Crystal  Symmetry  Case  Functional  Remark  Result
LuScTi₄Co₆  No. 139  -  r2SCAN  -  E_f -0.39 eV atom⁻¹
Ag2CO3  P21/m  at 5 GPa  r2SCAN  without LO-TO splitting  highest-frequency Γ mode without LO–TO splitting 1548 cm^-1